MgO in Fm-3m, Ge on Mg's site, net spin 0 μB at charge +2 and 1 μB at charge +1
functional: DD-r²SCAN
remark: one charge is never the lowest (negative U)
mass-weighted displacement ΔQ between the charge states (+2/+1): 2.23 amu^½ Å
largest displacement of an atom between the charge states (+2/+1): 0.25 Å

wurtzite AlN in P63mc, interstitial Al, net spin 0 μB at charge +3 and 1 μB at charge +2, in a metastable form at charge +2
functional: DD-r²SCAN
remark: one charge is never the lowest (negative U)
mass-weighted displacement ΔQ between the charge states (+3/+2): 5.30 amu^½ Å
largest displacement of an atom between the charge states (+3/+2): 0.64 Å

3C-SiC in #216, B on the C site (B_{C}), net spin moment: 2 μB for charge +1, 1 μB for charge 0
functional: HISS
mass-weighted displacement ΔQ between the charge states (+1/0): 0.89 amu^½ Å
largest displacement of an atom between the charge states (+1/0): 0.10 Å

β-Si3N4, B–O defect pair (B_{Si}–O_{N}), N site, CN = 3 (Si), d_avg = 1.73 Å, M = 0 μB (q = 0), 1 μB (q = -1)
functional: HISS
remark: one charge is never the lowest (negative U)
mass-weighted displacement ΔQ between the charge states (0/-1): 1.36 amu^½ Å
largest displacement of an atom between the charge states (0/-1): 0.35 Å